r2SCAN predicts that an O atom (of a hydroxyl; neighbours Zn at 1.97 Å (which has 4 O), Zn at 2.10 Å (5 O), In at 2.18 Å (6 O); H at 0.993 Å; 0.99 Å from the defect) at interstitial H (charge -1; as a hydroxyl; nearest metals Zn at 2.4 Å, Zn at 2.5 Å, Zn at 2.6 Å, In at 2.6 Å and Ga at 2.8 Å) in a-InGaZnO4 (remark: not checked against measurements; a learned potential made the glass; it may ionize in a larger cell; metals trap two of the electrons, and in HSE06 such forms are almost never as stable as charge +1; without the cell's charged background, about 0.2 eV higher per unit of positive charge; with the core hole its sign may differ) has an initial-state O 1s binding-energy shift (relative to its element's mean in the defect-free film) of 0.94 eV and an initial-state O 1s binding-energy shift (relative to the same atom without the defect) of 0.61 eV.